First-principles data

Q: What does LAK on r²SCAN geometries give for an In atom (neighbours O at 2.12, 2.15, 2.18 and 2.22 Å; nearest metal Zn at 3.06 Å; 1.7 Å from the defect) with the most spin in its sphere at an O vacancy (charge +1; the missing O was bonded to 2 In and 2 Zn; nearest metals In at 1.7 Å, Zn at 2.0 Å, Zn at 2.3 Å, Ga at 3.0 Å and In at 3.1 Å) in amorphous In-Ga-Zn oxide (In:Ga:Zn = 1:1:4) (remark: a learned potential made the glass; this form is never the stable one in HSE06)?
A: The net s spin on the atom (in its PAW sphere) is 0.083 electrons, the net p spin on the atom (in its PAW sphere) is 0.076 electrons and the net d spin on the atom (in its PAW sphere) is 0.007 electrons.

Task: estimate the HSE06 on r²SCAN geometries result for an O atom (neighbours Ga at 1.86 Å (which has 3 O), Zn at 2.01 Å (5 O), Zn at 2.05 Å (4 O), Zn at 2.20 Å (4 O); 1.71 Å from the defect) at an O vacancy holding one H (charge 0; as H on metal; the missing O was bonded to 1 Ga and 3 Zn; nearest metals Zn at 1.5 Å, Ga at 2.1 Å, Zn at 2.6 Å, Zn at 3.1 Å and Ga at 3.2 Å) in amorphous indium gallium zinc oxide with an atomic ratio of In:Ga:Zn = 1:3:6 (remark: a learned potential made the glass; this form is never the stable one in HSE06).
Answer: net s spin on the atom (in its PAW sphere) 0.004 electrons and net p spin on the atom (in its PAW sphere) 0.083 electrons

Task: estimate the LAK on r²SCAN geometries result for a Zn atom (neighbours O at 1.89, 1.92 and 1.92 Å; H at 1.68 Å; nearest metal Ga at 2.82 Å; 1.68 Å from the defect) at an O vacancy holding two H (charge +1; as two H on metals; the missing O was bonded to 2 In and 2 Zn; nearest metals In at 2.0 Å, In at 2.2 Å, Zn at 2.2 Å, Zn at 2.3 Å and Ga at 3.4 Å) in low-density a-InGaZnO<sub>4</sub> model with ρ = 5.24 g·cm⁻³ (remark: a learned potential made the glass; this form is never the stable one in HSE06).
Answer: net s spin on the atom (in its PAW sphere) -0.009 electrons, net p spin on the atom (in its PAW sphere) 0.013 electrons and net d spin on the atom (in its PAW sphere) 0.091 electrons

Q: What does HSE06 on r²SCAN geometries give for an H atom (neighbours Zn at 1.71 Å (which has 3 O), Zn at 1.77 Å (4 O); nearest O at 2.44 and 2.63 Å) with the most spin in its sphere at an O vacancy holding two H (charge +1; as two H on metals; the missing O was bonded to 2 In and 1 Zn; nearest metals Zn at 1.8 Å, In at 2.1 Å, In at 2.2 Å, In at 3.2 Å and In at 3.4 Å) in amorphous In-Zn oxide (In:Zn = 1:1) (remark: a learned potential made the glass; the structure isn't a minimum in HSE06; this form is never the stable one in HSE06)?
A: The net s spin on the atom (in its PAW sphere) is 0.183 electrons.

Task: estimate the LAK on r²SCAN geometries result for a Ga atom (neighbours O at 1.84, 1.94, 1.95 and 1.97 Å; nearest metal Ga at 2.68 Å; 1.86 Å from the defect) at an O vacancy (charge +1; the missing O was bonded to 3 Ga; nearest metals Ga at 1.6 Å, Ga at 1.9 Å, Ga at 2.2 Å, In at 3.2 Å and Ga at 3.7 Å) in amorphous In-Ga mixed oxide with a molar In-to-Ga ratio of 1:2 (remark: a learned potential made the glass; this form is never the stable one in HSE06).
Answer: net s spin on the atom (in its PAW sphere) 0.036 electrons, net p spin on the atom (in its PAW sphere) 0.048 electrons and net d spin on the atom (in its PAW sphere) 0.016 electrons

Task: estimate the HSE06 on r²SCAN geometries result for a Ga atom (neighbours O at 1.83, 1.85, 1.85 and 1.86 Å; nearest metal Ga at 3.12 Å; 4.41 Å from the defect) at an O vacancy (charge +1; the missing O was bonded to 1 In and 2 Ga; nearest metals Ga at 1.7 Å, Ga at 2.2 Å, In at 2.5 Å, Ga at 3.1 Å and Ga at 3.4 Å) in amorphous indium gallium zinc oxide with an atomic ratio of In:Ga:Zn = 1:4:1 (remark: a learned potential made the glass; this form is never the stable one in HSE06).
Answer: net s spin on the atom (in its PAW sphere) 0.003 electrons, net p spin on the atom (in its PAW sphere) 0.004 electrons and net d spin on the atom (in its PAW sphere) 0.001 electrons

Q: What does LAK on r²SCAN geometries give for a Ga atom (neighbours O at 1.84, 1.92, 1.98 and 2.12 Å; nearest metal Zn at 2.67 Å; 1.59 Å from the defect) at an O vacancy (charge +1; the missing O was bonded to 1 Ga and 2 Zn; nearest metals Ga at 1.6 Å, Zn at 1.6 Å, Zn at 2.5 Å, Ga at 3.3 Å and Ga at 3.3 Å) in amorphous Ga-Zn mixed oxide with a molar Ga-to-Zn ratio of 1:1 (remark: a learned potential made the glass; this form is never the stable one in HSE06)?
A: The net s spin on the atom (in its PAW sphere) is 0.066 electrons, the net p spin on the atom (in its PAW sphere) is 0.064 electrons and the net d spin on the atom (in its PAW sphere) is 0.012 electrons.

Q: What does r²SCAN give for an H atom (no metal; nearest O at 2.08 and 2.45 Å; H at 0.760 Å) at an O vacancy holding two H (charge +1; as H2; the missing O was bonded to 1 In and 2 Ga; nearest metals Ga at 1.8 Å, In at 2.1 Å, Ga at 3.0 Å, Ga at 3.0 Å and Ga at 3.2 Å) in amorphous In-Ga oxide (In:Ga = 1:1) (remark: a learned potential made the glass; it may ionize in a larger cell; this form is never the stable one in HSE06)?
A: The net s spin on the atom (in its PAW sphere) is 0.018 electrons.

Q: What does LAK on r²SCAN geometries give for an H atom (neighbours Ga at 1.58 Å (which has 2 O); nearest O at 2.26 and 2.66 Å) at an O vacancy holding one H (charge 0; as H on metal; the missing O was bonded to 2 Ga; nearest metals Ga at 1.2 Å, Ga at 2.2 Å, Ga at 3.2 Å, Ga at 3.5 Å and Ga at 3.5 Å) in non-crystalline Ga<sub>2</sub>O<sub>3</sub> (remark: a learned potential made the glass; this form is never the stable one in HSE06)?
A: The net s spin on the atom (in its PAW sphere) is 0.075 electrons.

Task: estimate the r²SCAN result for a Zn atom (neighbours O at 1.94, 1.97, 1.99 and 2.08 Å; nearest metal Ga at 2.77 Å; 3.69 Å from the defect) at an O vacancy (charge +1; the missing O was bonded to 2 In and 1 Ga; nearest metals Ga at 1.8 Å, In at 2.2 Å, In at 2.2 Å, Ga at 3.3 Å and Ga at 3.5 Å) in amorphous indium gallium zinc oxide with an atomic ratio of In:Ga:Zn = 1:1:2 (remark: a learned potential made the glass; it may ionize in a larger cell; this form is never the stable one in HSE06).
Answer: net s spin on the atom (in its PAW sphere) 0.005 electrons, net p spin on the atom (in its PAW sphere) 0.001 electrons and net d spin on the atom (in its PAW sphere) 0.001 electrons

Q: What does LAK on r²SCAN geometries give for an O atom (neighbours Ga at 1.91 Å (which has 4 O), Ga at 1.97 Å (4 O), Ga at 2.10 Å (4 O); 1.66 Å from the defect) at an O vacancy (charge +1; the missing O was bonded to 3 Ga; nearest metals Ga at 1.8 Å, Ga at 1.8 Å, Ga at 2.0 Å, Ga at 3.3 Å and Ga at 3.5 Å) in amorphous In-Ga oxide (In:Ga = 1:5) (remark: a learned potential made the glass; this form is never the stable one in HSE06)?
A: The net s spin on the atom (in its PAW sphere) is 0.010 electrons and the net p spin on the atom (in its PAW sphere) is 0.053 electrons.

Q: What does r²SCAN give for a Ga atom (neighbours O at 1.80, 1.85 and 1.89 Å; nearest metal Ga at 2.59 Å; 1.95 Å from the defect) with the most spin in its sphere at an O vacancy holding one H (charge 0; as H on metal; the missing O was bonded to 3 Ga; nearest metals Ga at 1.9 Å, Ga at 1.9 Å, Ga at 2.0 Å, Ga at 3.6 Å and Zn at 3.7 Å) in amorphous Ga-Zn mixed oxide with a molar Ga-to-Zn ratio of 5:1 (remark: a learned potential made the glass; this form is never the stable one in HSE06)?
A: The net s spin on the atom (in its PAW sphere) is 0.064 electrons, the net p spin on the atom (in its PAW sphere) is 0.082 electrons and the net d spin on the atom (in its PAW sphere) is 0.013 electrons.

Q: What does HSE06 on r²SCAN geometries give for an O atom (neighbours Ga at 1.87 Å (which has 3 O), Ga at 1.87 Å (4 O), Zn at 1.93 Å (4 O); 3.17 Å from the defect) at an O vacancy (charge +1; the missing O was bonded to 1 In, 1 Ga and 1 Zn; nearest metals Ga at 1.9 Å, Zn at 2.5 Å, In at 2.6 Å, In at 3.1 Å and Ga at 3.4 Å) in amorphous In-Ga-Zn oxide (In:Ga:Zn = 3:2:1) (remark: a learned potential made the glass; it may ionize in a larger cell; this form is never the stable one in HSE06)?
A: The net s spin on the atom (in its PAW sphere) is 0.007 electrons and the net p spin on the atom (in its PAW sphere) is 0.041 electrons.

Task: estimate the r²SCAN result for an O atom (neighbours Ga at 1.82 Å (which has 3 O), Zn at 1.91 Å (4 O), Zn at 1.92 Å (4 O); 2.76 Å from the defect) at an O vacancy (charge +1; the missing O was bonded to 2 Ga and 1 Zn; nearest metals Ga at 1.8 Å, Ga at 2.0 Å, Zn at 2.6 Å, Zn at 3.0 Å and Zn at 3.4 Å) in amorphous Ga-Zn mixed oxide with a molar Ga-to-Zn ratio of 1:5 (remark: a learned potential made the glass; this form is never the stable one in HSE06).
Answer: net s spin on the atom (in its PAW sphere) 0.007 electrons and net p spin on the atom (in its PAW sphere) 0.071 electrons

Q: What does r²SCAN give for an In atom (neighbours O at 2.18, 2.19, 2.20, 2.21, 2.24 and 2.27 Å; nearest metal Ga at 2.98 Å; 5.17 Å from the defect) at an O vacancy (charge +1; the missing O was bonded to 1 In and 2 Ga; nearest metals Ga at 1.8 Å, Ga at 2.3 Å, In at 3.3 Å, In at 3.3 Å and Ga at 3.5 Å) in amorphous indium gallium zinc oxide with an atomic ratio of In:Ga:Zn = 1:2:1 (remark: a learned potential made the glass; this form is never the stable one in HSE06)?
A: The net s spin on the atom (in its PAW sphere) is 0.002 electrons, the net p spin on the atom (in its PAW sphere) is 0.001 electrons and the net d spin on the atom (in its PAW sphere) is 0.000 electrons.

Task: estimate the r²SCAN result for an O atom (neighbours Zn at 1.95 Å (which has 4 O), Zn at 2.01 Å (4 O), Zn at 2.08 Å (4 O), Ga at 2.10 Å (4 O); 2.51 Å from the defect) at an O vacancy (charge +1; the missing O was bonded to 2 In, 1 Ga and 1 Zn; nearest metals Ga at 1.8 Å, In at 2.3 Å, In at 2.4 Å, Zn at 2.5 Å and Ga at 3.2 Å) in amorphous In-Ga-Zn oxide (In:Ga:Zn = 2:1:3) (remark: a learned potential made the glass; it may ionize in a larger cell; this form is never the stable one in HSE06).
Answer: net s spin on the atom (in its PAW sphere) 0.006 electrons and net p spin on the atom (in its PAW sphere) 0.030 electrons

Q: What does HSE06 on r²SCAN geometries give for an O atom (neighbours Ga at 1.96 Å (which has 3 O), In at 2.15 Å (4 O), In at 2.23 Å (5 O), In at 2.35 Å (6 O); 2.56 Å from the defect) at an O vacancy holding one H (charge 0; as H on metal; the missing O was bonded to 3 In and 1 Ga; nearest metals Ga at 1.6 Å, In at 2.3 Å, In at 2.5 Å, In at 3.6 Å and Ga at 3.8 Å) in amorphous indium gallium zinc oxide with an atomic ratio of In:Ga:Zn = 3:1:1 (remark: a learned potential made the glass; it may ionize in a larger cell; this form is never the stable one in HSE06)?
A: The net s spin on the atom (in its PAW sphere) is 0.014 electrons and the net p spin on the atom (in its PAW sphere) is 0.057 electrons.

Q: What does r²SCAN give for a Ga atom (neighbours O at 1.83, 1.90 and 1.90 Å; nearest metal Ga at 2.99 Å; 1.69 Å from the defect) with the most spin in its sphere at an O vacancy (charge +1; the missing O was bonded to 3 Ga; nearest metals Ga at 1.7 Å, Ga at 1.7 Å, Zn at 3.1 Å, Ga at 3.3 Å and Zn at 3.3 Å) in amorphous In-Ga-Zn oxide (In:Ga:Zn = 1:3:2) (remark: a learned potential made the glass; this form is never the stable one in HSE06)?
A: The net s spin on the atom (in its PAW sphere) is 0.101 electrons, the net p spin on the atom (in its PAW sphere) is 0.103 electrons and the net d spin on the atom (in its PAW sphere) is 0.008 electrons.

Task: estimate the r²SCAN result for an O atom (neighbours Zn at 1.91 Å (which has 4 O), Zn at 1.98 Å (4 O), Zn at 1.99 Å (5 O), Zn at 2.05 Å (5 O); 3.42 Å from the defect) at an O vacancy (charge +1; the missing O was bonded to 1 In and 3 Zn; nearest metals Zn at 1.9 Å, Zn at 1.9 Å, Zn at 2.5 Å, In at 2.6 Å and In at 3.3 Å) in amorphous In-Zn mixed oxide with a molar In-to-Zn ratio of 1:3 (remark: a learned potential made the glass; it may ionize in a larger cell; this form is never the stable one in HSE06).
Answer: net s spin on the atom (in its PAW sphere) 0.004 electrons and net p spin on the atom (in its PAW sphere) 0.030 electrons

Task: estimate the LAK on r²SCAN geometries result for an O atom (neighbours In at 2.15 Å (which has 4 O), In at 2.17 Å (6 O), In at 2.17 Å (5 O), In at 2.22 Å (5 O); 3.5 Å from the defect) at an O vacancy (charge +1; the missing O was bonded to 2 In and 1 Zn; nearest metals Zn at 2.0 Å, In at 2.0 Å, In at 2.0 Å, In at 3.6 Å and Zn at 3.6 Å) in amorphous In-Zn mixed oxide with a molar In-to-Zn ratio of 2:1 (remark: a learned potential made the glass; the structure isn't a minimum in HSE06; it may ionize in a larger cell; this form is never the stable one in HSE06).
Answer: net s spin on the atom (in its PAW sphere) 0.004 electrons and net p spin on the atom (in its PAW sphere) 0.046 electrons

Q: What does LAK on r²SCAN geometries give for a Zn atom (neighbours O at 1.92, 1.97, 2.10 and 2.38 Å; H at 1.78 Å; nearest metal Zn at 2.72 Å; 1.78 Å from the defect) at interstitial H (charge 0; as H on metal; nearest metals Zn at 1.8 Å, Ga at 2.6 Å, Zn at 2.8 Å, In at 2.8 Å and In at 3.1 Å) in amorphous indium gallium zinc oxide with an atomic ratio of In:Ga:Zn = 4:2:3 (remark: a learned potential made the glass; the structure isn't a minimum in HSE06; this form is never the stable one in HSE06)?
A: The net s spin on the atom (in its PAW sphere) is 0.003 electrons, the net p spin on the atom (in its PAW sphere) is 0.019 electrons and the net d spin on the atom (in its PAW sphere) is 0.043 electrons.

Task: estimate the LAK on r²SCAN geometries result for an H atom (neighbours In at 1.89 Å (which has 4 O), In at 1.91 Å (5 O); nearest O at 2.33 and 2.35 Å) at an O vacancy holding one H (charge 0; as H on metal; the missing O was bonded to 3 In and 1 Ga; nearest metals Zn at 1.7 Å, Ga at 1.8 Å, In at 2.5 Å, Zn at 2.9 Å and Zn at 3.5 Å) in amorphous indium gallium zinc oxide with an atomic ratio of In:Ga:Zn = 3:1:2 (remark: a learned potential made the glass; this form is never the stable one in HSE06).
Answer: net s spin on the atom (in its PAW sphere) 0.006 electrons

Task: estimate the r²SCAN result for a Zn atom (neighbours O at 1.97, 2.00, 2.06 and 2.16 Å; H at 1.66 Å; nearest metal Zn at 2.63 Å; 1.66 Å from the defect) at interstitial H (charge 0; as H on metal; nearest metals Zn at 1.7 Å, Ga at 3.0 Å, Zn at 3.4 Å, In at 3.4 Å and In at 3.5 Å) in amorphous indium gallium zinc oxide with an atomic ratio of In:Ga:Zn = 2:1:2 (remark: a learned potential made the glass; the structure isn't a minimum in HSE06; this form is never the stable one in HSE06).
Answer: net s spin on the atom (in its PAW sphere) -0.001 electrons, net p spin on the atom (in its PAW sphere) 0.021 electrons and net d spin on the atom (in its PAW sphere) 0.088 electrons

Q: What does HSE06 on r²SCAN geometries give for an O atom (neighbours Zn at 1.89 Å (which has 2 O), Zn at 1.99 Å (4 O), Zn at 2.06 Å (4 O), In at 2.11 Å (5 O); 2.77 Å from the defect) at an O vacancy holding one H (charge 0; as H on metal; the missing O was bonded to 1 In and 3 Zn; nearest metals Zn at 2.0 Å, Zn at 2.2 Å, Zn at 2.3 Å, In at 2.4 Å and Zn at 2.7 Å) in amorphous In-Zn oxide (In:Zn = 1:2) (remark: a learned potential made the glass; it may ionize in a larger cell; this form is never the stable one in HSE06)?
A: The net s spin on the atom (in its PAW sphere) is 0.008 electrons and the net p spin on the atom (in its PAW sphere) is 0.071 electrons.